Calculations on an N dangling bond (backed by three Ga) with added H near the interface of Al2O3 on Al0.25Ga0.75N(0001) (distance from interface 2 1.2 Å, within Al<sub>0.25</sub>Ga<sub>0.75</sub>N, (000-1) N-face in contact with Al<sub>2</sub>O<sub>3</sub>) with DFT-r2SCAN (remark: one site in one model; shallow levels aren't counted; a lower structure may be missing) yield a charge state stable throughout the band gap of Al<sub>0.25</sub>Ga<sub>0.75</sub>N of 0.00 e.